Calculated properties

When the mean line of the regular Ga atoms inside the GaAs in a stack of coherently strained AlAs on GaAs(001) is calculated with PBEsol ΔSCF on HSE06 geometries (remark: one small model of the interface), the Ga 2p core-level shift vs. GaCl$_{3}$ gas (solid BE from the GaAs VBM, gas BE from the vacuum level) is -9.13 eV.